Calculated properties

According to r2SCAN molecular dynamics, the recoil ejection of Si(OH) from the surface of amorphous SiO2 with 1.4 free OH groups per nm² (single trajectory, 20.29 eV kick to the whole Si(OH) group along the outward normal (3 Si-O surface bonds, Si 1.05 Å below the topmost atom), 1.45 nm² cell at 0 K, fragment taken as the kicked atoms with the ligands they carried, less any lost on the way) (remark: a learned potential made the glass) has a perpendicular kinetic energy of the ejecting fragment, t = 5.77 fs of 18.07 eV, a perpendicular kinetic energy of the ejecting fragment, t = 11.57 fs of 14.50 eV, a perpendicular kinetic energy of the ejecting fragment, t = 18.46 fs of 10.20 eV, a perpendicular kinetic energy of the ejecting fragment, t = 27.92 fs of 5.50 eV, a perpendicular kinetic energy of the ejecting fragment, t = 39.55 fs of 2.64 eV and a perpendicular kinetic energy of the ejecting fragment, t = 57.46 fs of 0.79 eV.
At the r2SCAN molecular dynamics level, the recoil ejection of Hf(NH3) from the surface of aminated monoclinic HfO2(001), with 3.8 bridging NH2 and 3.8 bridging OH per nm², then modified (added HF: 0.9 per nm²) (kick along the outward normal to the group Hf(NH3) as a whole, which has 5 Hf-O and 1 Hf-F bonds to the surface and whose Hf lies 2.72 Å below the highest atom, 1.06 nm² cell at 0 K, one trajectory after a recoil of 19.27 eV, the departing fragment being the kicked atoms with any ligands that hung on them, less any that have broken away) (remark: may be off, as the trajectory didn't conserve energy well) shows a perpendicular kinetic energy of the ejecting fragment, t = 130.3 fs of 2.43 eV, a perpendicular kinetic energy of the ejecting fragment, t = 161.8 fs of 2.40 eV, a perpendicular kinetic energy of the ejecting fragment, t = 196.3 fs of 1.67 eV, a perpendicular kinetic energy of the ejecting fragment, t = 241.3 fs of 1.16 eV, a perpendicular kinetic energy of the ejecting fragment, t = 292.3 fs of 1.09 eV and a perpendicular kinetic energy of the ejecting fragment, t = 347.8 fs of 0.72 eV.